Computed values

## an isolated pair of neutral Si and P atoms, lowest electronic state found, positive if the P end is positive
scalar-relativistic r2SCAN results
μ at 0.9 Å separation: 0.05 D
μ at 1 Å separation: 0.03 D
μ at 1.1 Å separation: -0.11 D
μ at 1.2 Å separation: -0.33 D
μ at 1.3 Å separation: -0.58 D
μ at 1.4 Å separation: -0.80 D

## Cu (Fm-3m), in compression along [111], other stresses relaxed
DFT-r2SCAN results
remark: past the first instability in r2SCAN
frequency of the softest non-translational phonon mode in a small supercell under 14% compressive strain (negative values denote imaginary modes): 0.26 THz